With r²SCAN, we obtain for a Zn atom (bonded to 4 O; 2.63 Å from the defect) at an O vacancy holding one H (charge -1; as H on metal; the missing O was bonded to 2 In and 1 Ga; nearest metals Zn at 1.5 Å, In at 1.9 Å, Zn at 2.1 Å, Zn at 2.6 Å and Ga at 3.0 Å) in a-InGaZnO₄ (cooling rate 270 K/ps) (remark: not checked against measurements; a learned potential made the glass; metals trap two of the electrons, and in HSE06 such forms are almost never as stable as charge +1; includes a lasting rearrangement of the glass; without the cell's charged background, about 0.2 eV higher per unit of positive charge; with the core hole its sign may differ) an initial-state Zn 1s binding-energy shift (relative to its element's mean in the defect-free film) of 0.40 eV and an initial-state Zn 1s binding-energy shift (relative to the same atom without the defect) of 0.34 eV.